| Compound | Case | Functional | Remark | Energy relative to the bulk rutile (P42/mnm) phase and free HCl and H2O at 0 K [meV per cation] | Bulk energy difference ΔE (parent crystal minus P42/mnm rutile) [meV per cation] |
|---|---|---|---|---|---|
| freestanding anatase-phase (I41/amd) TiO₂ nanosheet with (001) faces and 6 cation layers | 2×2 cell, with 1 × (O replaced by 2 Cl) on each face per 57 Å² cell | r2SCAN+rVV10 | not checked against measurements; these methods wrongly put other TiO2 phases below rutile | 242.3 | -4.3 |